HSE06 run on Pb₂CdSnTe₄ in R3m, uniaxially strained by -1% along [0001] (remark: doubtful: the cell may not be fully relaxed) finished: calculated band gap = 0.58 eV
r2SCAN run on NiAg₂CuO₄ in P2/m, +1% (001) biaxial strain (remark: doubtful) finished: mean density of states in a window of roughly ±0.2 eV centred on E_F = 0.290 states/eV per atom, electron spin polarization in an energy window around E_F = 5.88 %, energy relative to the unstrained structure = 1.717 meV atom⁻¹
DSH run on In₂F₃ in C2/m finished: optical absorption threshold at 10 per micron = 3.405 eV, optical reflectance for 589 nm light = 12.18 %, n at 589 nm = 2.072, optical extinction coefficient at a wavelength of 589 nm = 0.000, n at 193 nm = 1.317, optical extinction coefficient at a wavelength of 193 nm = 1.320
LDA run on ordered CdSn₀.₅Ge₀.₅As₂ in Aem2 (remark: doubtful: it includes the strain energy of another functional's geometry) finished: ΔE relative to the I4̄2m configuration = -0.874 meV atom⁻¹
r2SCAN+SOC run on IrCu₂Al₄ in Cmmm, at a pressure of 6 GPa finished: mean density of states in a window of roughly ±0.2 eV centred on E_F = 0.221 states/eV per atom
PBEsol run on InBPSb in P222₁ finished: volume per atom = 21.0 Å^3/atom
PBEsol run on Pu₄BiN₃ in Pm3̄m finished: mean density of states in a window of roughly ±0.2 eV centred on E_F = 3.274 states/eV per atom, electron spin polarization in an energy window around E_F = 98.23 %, Voigt–Reuss–Hill shear modulus = 62.50 GPa, Hill Young's modulus E_H = 157.5 GPa, C11 = 254.9 GPa, C12 = 36.74 GPa
SevenNet-l3i5 (machine-learned potential) run on Ta₅Cr₄ in I4/mmm, -2% (110) biaxial strain finished: volume per atom = 15.2 Å^3/atom
r2SCAN run on Ca₂YFe₃O₈ in P4/mmm finished: magnetization M = 1.02 μ_B/atom
PET-MAD-S 1.6+D3(BJ) (machine-learned potential) run on ordered LiIn₀.₅Al₀.₅Se₀.₇₅S₁.₂₅ in P1 finished: bulk modulus B_0 = 43 GPa
PBEsol run on Ti₂Cu₇ in C2/m finished: mean density of states in a window of roughly ±0.2 eV centred on E_F = 0.743 states/eV per atom
HSE06@PBE run on SiO₂ in P6₂22, uniaxially strained by +1.6% along [0001] finished: calculated band gap = 7.49 eV [lab value: unstrained SiO2 (amorphous): band gap 8.9 eV (approximate)]